compound & case & theory & remark & thermochemical threshold energy at 0 K [eV] \\
\hline
gas-phase ion-pair formation e⁻ + TiCpF3 → TiCpF2⁺ + F⁻ + e⁻ & - & r2SCAN-D4//ωB97X-D3(BJ) & not checked against measurements & 9.85 \\
gas-phase dissociative ionization e⁻ + AsHMe → AsMe + H⁺ + 2 e⁻ & - & PBE0-D3(BJ)//ωB97X-D3(BJ) & not checked against measurements & 16.46 \\
gas-phase dissociative electron attachment e⁻ + Si(vinyl)F2 → Si(vinyl)F + F⁻ & - & r2SCAN-D4//ωB97X-D3(BJ) & not checked against measurements & 2.03 \\
gas-phase dissociative ionization e⁻ + SiH2Me → SiH2 + CH3⁺ + 2 e⁻ & - & r2SCAN-D4//ωB97X-D3(BJ) & not checked against measurements & 13.07 \\
the gas-phase dissociative electron attachment e⁻ + ZnBr → Zn + Br⁻ & - & B2GP-PLYP-D3(BJ)//ωB97X-D3(BJ) & not checked against measurements & -1.61 \\
gas-phase dissociative ionization e⁻ + Ir(EtCp)(cod) → Ir(EtCp)⁺ + cod + 2 e⁻ & cod: 1,5-cyclooctadiene & PBE0-D3(BJ)//ωB97X-D3(BJ) & not checked against measurements & 11.57 \\
the gas-phase ion-pair formation e⁻ + AlH2(SH) → AlH(SH)⁺ + H⁻ + e⁻ & - & PBE0-D3(BJ)//ωB97X-D3(BJ) & not checked against measurements & 10.00 \\
dissociative electron ionisation of an isolated SnBrI molecule into SnBr⁺, atomic iodine and 2 outgoing electrons & - & r2SCAN-D4//ωB97X-D3(BJ) & not checked against measurements & 9.89 \\
the gas-phase dissociative electron attachment e⁻ + ZnMe(CH2SiMe3) → Zn(CH2SiMe3)⁻ + CH3 & - & PBE0-D3(BJ)//ωB97X-D3(BJ) & not checked against measurements & 2.01 \\
the gas-phase dissociative ionization e⁻ + SnCl3(OSiH3) → SnCl2(OSiH3) + Cl⁺ + 2 e⁻ & - & B2GP-PLYP-D3(BJ)//ωB97X-D3(BJ) & not checked against measurements & 16.43 \\
gas-phase dissociative electron attachment e⁻ + n-C5H12 → nBu⁻ + CH3 & parent molecule: pentane & ωB97M-V//ωB97X-D3(BJ) & not checked against measurements & 3.81 \\
dissociative electron ionisation of an isolated C₂F₃Cl molecule into C₂F₃⁺, atomic chlorine and 2 outgoing electrons & parent molecule: chlorotrifluoroethylene & ωB97M-V//ωB97X-D3(BJ) & a ground state's spin is unsure & 14.10 \\